At the HSE06 level, NiMo (Pmma) shows a density of states N(E) averaged over approximately E<sub>F</sub> ± 0.2 eV of 0.641 states/eV per atom and an average electron speed at the Fermi level of 4.075 10⁵ m/s. At the PET-OMat-S (machine-learned potential) level, SnMg<sub>4</sub>Se<sub>2</sub>Te<sub>3</sub> (R3m) (+1% biaxial strain in the (0001) plane) shows a V/N of 26 Å³/atom. At the r2SCAN level, PbHg4Se4Te (I-4m2) (on the lattice of CdHg4Se4Te) shows a mean nearest-neighbor separation of 2.674 Å and a mean bond length between the Pb site and its 4 nearest neighbours of 2.884 Å. According to Stillinger-Weber (force field), Hg5S4Te (P3m1) has a bulk elastic modulus of 62 GPa. According to r2SCAN, AuBa<sub>2</sub>Sb (Fm-3m) has a V/N of 35 Å³/atom. According to r2SCAN, ordered Cd<sub>0.5</sub>Hg<sub>0.25</sub>Mg<sub>0.25</sub>Se (Pmm2) has an average electron effective mass of 0.11 mₑ. According to WC, LuCu2 (Fd-3m) has a heat of formation of -0.2 eV atom⁻¹. According to r2SCAN, Cs2LiAg3F6 (C2) (remark: without LO-TO splitting) has a highest Γ-point phonon frequency of 427 cm-1.